{"compound": "hexagonal AgCu2Sn", "space_group": "P-6m2", "method": "PET-OMat-S (machine-learned potential)", "volume per atom [Å^3/atom]": 18.3}
{"compound": "IrCu", "space_group": "P4/mmm", "system": "on the lattice of AlCu", "method": "DFT-PBE", "Drude plasma frequency for light polarized along c [eV]": 6.152, "⟨ρλ⟩ (orientational average) [10⁻¹⁶ Ω m²]": 4.851, "(ρλ)_ab [10⁻¹⁶ Ω m²]": 4.504, "c-axis resistivity–mean free path product [10⁻¹⁶ Ω m²]": 5.732}
{"compound": "AuCuSn2", "space_group": "P-3m1", "system": "+1.5% uniaxial strain along [1-100]", "method": "DFT-PBE", "remark": "doubtful: the k-mesh, or the interpolation on it, may be too coarse", "electronic density of states near the Fermi level (within about 0.2 eV) [states/eV per atom]": 0.340, "mean Fermi velocity ⟨vF⟩ [10⁵ m/s]": 10.99}
{"compound": "tetragonal silicon disulfide", "space_group": "I-42d", "system": "+1.6% biaxial strain in the (001) plane, other dimensions held", "method": "PET-OMAD-S (machine-learned potential)", "lowest zone-center optical phonon frequency (negative if imaginary) [cm⁻¹]": 108.0}
{"compound": "hcp manganese", "method": "MACE-MPA-0 (machine-learned potential)", "structural energy difference ΔE relative to the fcc phase [meV atom⁻¹]": -26.76}
{"compound": "Cu2GaAlO4", "space_group": "P-3m1", "system": "-1% biaxial strain in the (0001) plane", "method": "DFT-PBEsol", "strain energy Es [meV atom⁻¹]": 2.303, "mean in-plane stress (negative in compression) [GPa]": -3.255}
{"compound": "monoclinic Y3In2Al2GaN8", "space_group": "Cm", "system": "+1.2% uniaxial strain along [100]", "method": "DFT-r2SCAN", "volume per atom [Å^3/atom]": 12.3}
{"compound": "orthorhombic FePt2Ni", "space_group": "Cmmm", "system": "+2% biaxial strain in the (001) plane", "method": "EAM (force field)", "volume per atom [Å^3/atom]": 12.9}
{"compound": "HfTi5C2N2", "space_group": "C2", "method": "DFT-r2SCAN", "a [Å]": 9.167, "unit-cell edge length b [Å]": 5.321, "cell parameter along the c axis [Å]": 5.854, "ρ [g/cm3]": 6.482, "average nearest-neighbor distance ⟨dNN⟩ [Å]": 2.112, "∠(a, c) of the conventional cell [degrees]": 122.5}
{"compound": "ZrTaN2", "space_group": "P-6m2", "method": "SCAN", "remark": "doubtful: it includes the strain energy of another functional's geometry", "heat of formation [eV/atom]": -1.55}
{"compound": "trigonal ordered In0.125Ga0.875Se", "space_group": "P3m1", "method": "HSE06@PBE", "theoretical VBM–CBM gap [eV]": 1.52}
{"compound": "AlF3", "space_group": "Pm-3m", "method": "r2SCAN+SOC", "Hill shear modulus [GPa]": 85.60, "E_VRH [GPa]": 213.6, "elastic stiffness coefficient c11 [GPa]": 334.1, "elastic stiffness coefficient c12 [GPa]": 44.44, "elastic stiffness coefficient c44 [GPa]": 59.33, "Poisson's ratio (Voigt–Reuss–Hill average)": 0.247}
{"compound": "cubic ordered Sc0.5Ga0.5N", "space_group": "Fd-3m", "method": "PBE0", "theoretical VBM–CBM gap [eV]": 3.27}
{"compound": "hexagonal TiMoS2Te2", "space_group": "P-6m2", "method": "DFT (LDA)", "theoretical VBM–CBM gap [eV]": 0.00}
{"compound": "GeCP2H5I3", "space_group": "Amm2", "method": "PBE+D3(BJ)", "remark": "doubtful: it includes the strain energy of another functional's geometry", "heat of formation [eV/atom]": 0.03}
{"compound": "calomel (mercurous chloride)", "system": "+2% biaxial strain in the (100) plane", "method": "r2SCAN+D3(BJ)", "strain energy Es [meV atom⁻¹]": 2.321, "mean in-plane stress (negative in compression) [GPa]": 0.711}